In2 O6 Ru1 Sr1 (P2_1/c)
functional: r2SCAN
remark: the magnetic order is undecided
highest magnetic moment on any atom: 1.13 μB
saturation magnetic polarisation J_s: 0.14 T
absolute spin polarisation at the Fermi level: 99 %
FM stabilisation energy against the most favourable competing order: 0.0 meV per magnetic atom